rhombohedral F2HLi(10-10) slab (space group R-3m), 4.3 Å slab | TM (remark: doubtful: it includes the strain energy of another functional's geometry) | surface energy 0.71 J/m²
monoclinic SSe5Sn2Zr (space group Cm), 2D sheet, 2 layers thick | HSE12s | calculated band gap 1.06 eV